DFT results

Ga7P2As5 in R3m
functional: PBE
hole mass (harmonic mean over directions): 0.080 m_e

Mo1 S1 Se3 W1 in Pmn2_1, +1% biaxial strain in the (010) plane
functional: GFN1-xTB (tight binding)
hole mass (harmonic mean over directions): 1.185 m_e

AlB3N4 in Pmm2
functional: PBE+D3(BJ)
remark: doubtful
hole mass (harmonic mean over directions): 1.099 m_e

BaLa3As3S in P-6m2
functional: RPBE
hole mass (harmonic mean over directions): 0.366 m_e

Na2PdC2 in P-3m1, +1.2% biaxial strain in the (0001) plane
functional: WC
remark: doubtful
hole mass (harmonic mean over directions): 0.749 m_e

cadmium zinc sulfide Cd3Zn2S5 in R3m, +2% uniaxial strain along [11-20]
functional: PBE
hole mass (harmonic mean over directions): 0.366 m_e
energy relative to the unstrained cell: 1.499 meV/atom
uniaxial stress, positive in tension: 1.117 GPa

HgZnSiSe2S2 in P-4, +1.5% biaxial strain in the (110) plane
functional: optB86b-vdW
hole mass (harmonic mean over directions): 0.588 m_e

lithium aluminum tetrafluoride (LiAlF4) in Cmmm
functional: PBEsol
hole mass (harmonic mean over directions): 3.204 m_e

Mo4 S1 Se7, isolated sheet
functional: MS2
hole mass (harmonic mean over directions): 0.621 m_e

cubic barium dichloride, +1.5% uniaxial strain along [001]
functional: PBE
hole mass (harmonic mean over directions): 1.255 m_e
energy relative to the unstrained cell: 0.886 meV/atom
uniaxial stress, positive in tension: 0.615 GPa

O12 Pb2 Sn1 Sr2 Ti2 Zr1 in I4mm
functional: PBEsol
remark: doubtful
hole mass (harmonic mean over directions): 1.530 m_e

indium aluminum arsenide In5AlAs6 in Cm
functional: r2SCAN
hole mass (harmonic mean over directions): 0.076 m_e

27R-carborundum, +1% biaxial strain in the (0001) plane
functional: r2SCAN
hole mass (harmonic mean over directions): 0.595 m_e
energy relative to the unstrained cell: 3.879 meV/atom
mean in-plane stress, positive in tension: 6.005 GPa
observed: unstrained SiC (4H, P63mc): hole mass 1 m_e (300 K)

cubic double perovskite Sr2CdWO6, at 2 GPa
functional: PBE
remark: doubtful
hole mass (harmonic mean over directions): 0.641 m_e

BT2 (BaTi2O5) in C2, -3.6% biaxial strain in the (100) plane, other dimensions held
functional: r2SCAN
hole mass (harmonic mean over directions): 2.198 m_e

Ba2ZrTiO6 in Pmm2, +1% biaxial strain in the (010) plane
functional: PBE
remark: doubtful
hole mass (harmonic mean over directions): 1.394 m_e